Calculated properties

AlAs (F-43m), in uniaxial strain normal to (110), lateral lattice held by HSE06 on r2SCAN geometries (remark: on a coarse k-mesh that may miss the band edges) → band gap (at r2SCAN's highest stress) 0.67 eV
BAs (F-43m), in compression along [100], other stresses relaxed by r2SCAN (remark: on a k-mesh that may miss the band edges) → theoretical band gap (at 10% compressive strain) 0.00 eV, theoretical band gap (at 12% compressive strain) 0.00 eV, theoretical band gap (at 14% compressive strain) 0.00 eV, theoretical band gap (at 16% compressive strain) 0.00 eV, theoretical band gap (at 18% compressive strain) 0.00 eV, theoretical band gap (at 20% compressive strain) 0.00 eV
GaSe (P63/mmc), decohesion between adjacent (0001) planes, β-GaS-type structure, cut between atomic planes 3.31 Å apart, with Se outermost on both sides by r2SCAN+rVV10 (remark: on a k-mesh that may miss the band edges) → theoretical band gap (at a rigid opening of 1.4 Å) 1.81 eV, theoretical band gap (at a rigid opening of 1.9 Å) 1.88 eV, theoretical band gap (at a rigid opening of 2.6 Å) 1.94 eV, theoretical band gap (at a rigid opening of 3.6 Å) 1.99 eV
GaSb (F-43m), in compression along [100], other stresses relaxed by r2SCAN (remark: on a k-mesh that may miss the band edges) → theoretical band gap (at 0% compressive strain) 0.38 eV, theoretical band gap (at 0.8% compressive strain) 0.36 eV, theoretical band gap (at 2% compressive strain) 0.33 eV, theoretical band gap (at 4% compressive strain) 0.27 eV, theoretical band gap (at 6% compressive strain) 0.20 eV, theoretical band gap (at 8% compressive strain) 0.00 eV
Si (Fd-3m), cleavage fracture on a (100) plane decorated with Sb_Si substitutional defects, 1.69 Sb per nm² or 1 per 4 primitive cells of the plane, neutral cell, cut between atomic planes 1.36 Å apart by r2SCAN (remark: on a k-mesh that may miss the band edges) → theoretical band gap (at a rigid opening of 0.25 Å) 0.00 eV, theoretical band gap (at a rigid opening of 0.45 Å) 0.00 eV, theoretical band gap (at a rigid opening of 0.57 Å) 0.00 eV, theoretical band gap (at a rigid opening of 0.65 Å) 0.00 eV, theoretical band gap (at a rigid opening of 0.9 Å) 0.00 eV, theoretical band gap (at a rigid opening of 1.4 Å) 0.00 eV
SrF2 (Fm-3m), decohesion between adjacent (111) planes, fluorite-type structure, cut between atomic planes 1.67 Å apart, with F outermost on both sides by r2SCAN (remark: on a k-mesh that may miss the band edges) → theoretical band gap (at a rigid opening of 1.05 Å) 7.08 eV, theoretical band gap (at a rigid opening of 1.4 Å) 6.98 eV, theoretical band gap (at a rigid opening of 1.9 Å) 6.90 eV, theoretical band gap (at a rigid opening of 2.6 Å) 6.91 eV, theoretical band gap (at a rigid opening of 3.6 Å) 7.02 eV
Al2MgO4 (Fd-3m), decohesion between adjacent (311) planes, spinel structure, a cut that shares one atomic plane's atoms between the two sides, with O outermost on both sides by r2SCAN (remark: this cut was chosen for its relaxed work, and a flat one may break fewer bonds; on a k-mesh that may miss the band edges) → theoretical band gap (at a rigid opening of 1.05 Å) 3.21 eV, theoretical band gap (at a rigid opening of 1.4 Å) 2.31 eV, theoretical band gap (at a rigid opening of 1.9 Å) 1.23 eV, theoretical band gap (at a rigid opening of 2.6 Å) 0.17 eV, theoretical band gap (at a rigid opening of 3.6 Å) 0.00 eV
WS2 (P63/mmc), decohesion between adjacent (0001) planes, 2H polytype, cut between atomic planes 3.12 Å apart, with S outermost on both sides by r2SCAN+rVV10 (remark: on a k-mesh that may miss the band edges) → theoretical band gap (at a rigid opening of 0.15 Å) 1.16 eV, theoretical band gap (at a rigid opening of 0.3 Å) 1.18 eV, theoretical band gap (at a rigid opening of 0.45 Å) 1.20 eV, theoretical band gap (at a rigid opening of 0.6 Å) 1.21 eV, theoretical band gap (at a rigid opening of 0.8 Å) 1.22 eV, theoretical band gap (at a rigid opening of 1.05 Å) 1.24 eV